Task: estimate the r2SCAN+rVV10 result for the ligand transfer F* + HCl → Cl* + HF, which hands Cl to a top Zn atom (originally bonded to 4 F and 1 O) on (10-10) surface of fluorinated wurtzite-type ZnO, 11.9 F atoms/nm² (cell area 1.34 nm²) (remark: the surface is metastable, as it has a lower form).
Answer: length of the newly formed Cl-Zn bond in the product 2.29 Å